First-principles data

Li3TiPt4 in I4/mmm, no. 139
functional: r2SCAN
electric field gradient V_zz at Pt: -6.83 ×10²¹ V/m²
(V_xx − V_yy)/V_zz at the Pt site: 0.53

V4Mn3Co in Pmmm, no. 47
functional: r²SCAN with spin–orbit coupling
Co orbital magnetic moment (spin quantization axis along b): 0.027 μB

ramsdellite MnO2
functional: r²SCAN+U
energy of the most stable non-altermagnetic spin configuration with respect to the most stable altermagnetic one: 3.5 meV per magnetic atom

Sc2CoNiC in P4/mmm, no. 123
functional: r²SCAN with spin–orbit coupling
orbital moment of Sc for c-axis magnetisation: -0.006 μB
orbital moment of C for c-axis magnetisation: -0.003 μB
μ_orb of Sc (spins ∥ a): -0.006 μB
μ_orb of Co (spins ∥ a): 0.029 μB

Hf2FePt9 in P4/mmm
functional: r²SCAN with spin–orbit coupling
magneto-crystalline anisotropy energy density K_MCA: 0.15 MJ/m³
anisotropy energy E_ani: 0.18 meV per magnetic atom

NbMnAu2 in P4/mmm
functional: r²SCAN with spin–orbit coupling
orbital moment of Mn for c-axis magnetisation: 0.006 μB
μ_orb of Mn (spins ∥ a): -0.001 μB

Nb6MnRu in I4/mmm, no. 139
functional: r²SCAN with spin–orbit coupling
magneto-crystalline anisotropy energy density K_MCA: 0.029 MJ/m³
anisotropy energy E_ani: 0.024 meV per magnetic atom

TiGeO4 in P2_1/c, no. 14, point defect Sb_Ge, at the chemical potential limit most favorable to the defect
functional: r²SCAN with HSE06 band edges
remark: further charges may be stable
formation energy (E_F = E_g/2): -0.72 eV

TiVRu2 in Fm-3m, no. 225
functional: r²SCAN with spin–orbit coupling
orbital moment of V for c-axis magnetisation: 0.002 μB

MgPtIn4 in I4/mcm, no. 140
functional: r2SCAN
electric field gradient V_zz at Pt: 3.42 ×10²¹ V/m²
(V_xx − V_yy)/V_zz at the Pt site: 0.00

amorphous AlO0.6N0.6/Ge
functional: r2SCAN
remark: a learned potential made the glass; this method failed its lab check
ρ (insulator): 3.007 g/cm3
gate dielectric optical permittivity ε_opt: 3.534

Cu4SnP10 in R3m, no. 160, point defect H_i
functional: HSE06
remark: further charges may be stable
(-1/+1) thermodynamic transition level above the valence band edge: 0.96 eV
(-1/+1) thermodynamic transition level below the conduction band edge: 0.08 eV

AgCdAlTe3 in Cm, no. 8
functional: r²SCAN+rVV10
rms vibrational amplitude of silver along a single axis at T = 298 K: 0.180 angstrom
rms vibrational amplitude of cadmium along a single axis at T = 298 K: 0.155 angstrom
rms vibrational amplitude of aluminum along a single axis at T = 298 K: 0.124 angstrom
rms vibrational amplitude of tellurium along a single axis at T = 298 K: 0.131 angstrom

TiRuIrIn in F-43m, no. 216, holes
functional: HSE06 with spin–orbit coupling
thermoelectric power at 900 K and a carrier density of 1e+18 cm⁻³: 67 uV/K
thermoelectric power at 900 K and a carrier density of 1e+19 cm⁻³: 86 uV/K
thermoelectric power at 900 K and a carrier density of 1e+20 cm⁻³: 144 uV/K

V2GeN in R-3m, no. 166
functional: r²SCAN with spin–orbit coupling
magneto-crystalline anisotropy energy density K_MCA: -0.089 MJ/m³
anisotropy energy E_ani: -0.013 meV per magnetic atom

KRhF6 in R-3, no. 148
functional: r²SCAN with spin–orbit coupling
orbital moment per Rh atom for M ∥ [1 −0.01 0.52]: 0.137 μB
orbital moment per F atom for M ∥ [1 −0.01 0.52]: 0.015 μB
orbital moment per Rh atom for M ∥ [0.51 1 0]: 0.137 μB
orbital moment per F atom for M ∥ [0.51 1 0]: 0.013 μB

CaIrSn in P4/nmm, 193Ir Mössbauer spectrum
functional: r2SCAN
quadrupole splitting ΔE_Q of Ir: 0.16 mm/s
electric field gradient V_zz at Ir: 1.04 ×10²¹ V/m²
(V_xx − V_yy)/V_zz at the Ir site: 0.00

AuSnBi2 in P4/nmm, no. 129
functional: r²SCAN+rVV10
electric field gradient V_zz at Au: -12.9 ×10²¹ V/m²
(V_xx − V_yy)/V_zz at the Au site: 0.04
Au NQCC (absolute value): 170 MHz
position of the highest-frequency peak in the gold NQR spectrum: 85.1 MHz

Ni2Rh5Pt in I4/mmm, no. 139
functional: r2SCAN
(V_xx − V_yy)/V_zz at the Ni site: 0.18
electric field gradient V_zz at Pt: -2.94 ×10²¹ V/m²
(V_xx − V_yy)/V_zz at the Pt site: 0.00

Cr2RuIr9 in P4/mmm
functional: r²SCAN with spin–orbit coupling
magneto-crystalline anisotropy energy density K_MCA: 0.37 MJ/m³
anisotropy energy E_ani: 0.19 meV per magnetic atom

YAsTe in Pnma, no. 62
functional: HSE06 with spin–orbit coupling
S_a (undoped, 300 K): 42 uV/K
S_a (undoped, 600 K): 61 uV/K
S_a (undoped, 900 K): 77 uV/K
Seebeck coefficient along c at zero doping and T = 300 K: 1 uV/K
Seebeck coefficient along c at zero doping and T = 600 K: -9 uV/K
Seebeck coefficient along c at zero doping and T = 900 K: -19 uV/K

CsRb2O in C2/c, no. 15
functional: r²SCAN+rVV10
magnetic moment per atom: 0.00 μ_B/atom

GeSb2Te4(0001) [R-3m] with a LuNbO4(010) [C2/c] overlayer
functional: r²SCAN+rVV10 with HSE06 band edges
remark: this method missed its lab check
E_c(film) - E_c(substrate): 1.19 eV

amorphous Co65Cr23Hf12
functional: r2SCAN
remark: a learned potential made the glass
mean coordination by solid-angle shells: 12.490
mean bond length by solid-angle shells: 2.629 Å

CeAuGe in P6_3/mmc, no. 194
functional: r2SCAN
electric field gradient V_zz at Au: 41.8 ×10²¹ V/m²
(V_xx − V_yy)/V_zz at the Au site: 0.00
Au NQCC (absolute value): 553 MHz
position of the highest-frequency peak in the gold NQR spectrum: 277 MHz

Rb2HgTcCl6 in C2/m, no. 12
functional: r²SCAN+rVV10
electric field gradient V_zz at Hg: 7.64 ×10²¹ V/m²
(V_xx − V_yy)/V_zz at the Hg site: 0.81

AgCu2PS4 in Pmn2_1, no. 31
functional: GW (G0W0@r²SCAN)
computed energy band gap: 2.40 eV

Zn4InGaO7 in P6_3/mmc, no. 194
functional: r²SCAN with spin–orbit coupling
relaxation-time-normalized electrical conductivity of the undoped crystal parallel to the a axis at 900 K: 0.00079 ×10¹⁸ per Ω m s

AuBe12 in I4/mmm, no. 139, 197Au Mössbauer spectrum
functional: r2SCAN
quadrupole splitting ΔE_Q of Au: 0.73 mm/s
electric field gradient V_zz at Au: 6.84 ×10²¹ V/m²
(V_xx − V_yy)/V_zz at the Au site: 0.00

PdTe2 on GaSb(110)
functional: r2SCAN
specific interfacial energy: 0.38 J/m²

ordered Mg0.5Zn0.5Te in Cm, no. 8
functional: r²SCAN+rVV10 and r²SCAN
polaron-renormalised hole mass: 1.0 m_0

Co6RhIr in P-6m2, no. 187, 193Ir Mössbauer spectrum
functional: r2SCAN
quadrupole splitting ΔE_Q of Ir: 0.06 mm/s
electric field gradient V_zz at Ir: 0.38 ×10²¹ V/m²
(V_xx − V_yy)/V_zz at the Ir site: 0.00